DFT results

## ramsdellite-type titanium(IV) oxide
B3LYP results
theoretical widest gap near the Fermi level: 4.400 eV
theoretical gap between filled and empty levels: 4.400 eV
measured: TiO2 (phase not stated): band gap = 3.0 eV (298 K)

## Ba2InTaO6 in Fm-3m, Ca substituting for Ba, 12.5% Ca
evGW@r2SCAN results
theoretical widest gap near the Fermi level: 6.484 eV
theoretical gap between filled and empty levels: 6.484 eV